rSCAN predicts that orthorhombic Ta2TiCr3P3 (Amm2, No. 38) (remark: doubtful: it includes the strain energy of another functional's geometry) has a mixing enthalpy with respect to P-62m TaCrP and P-62m TiCrP of -28.11 meV per atom.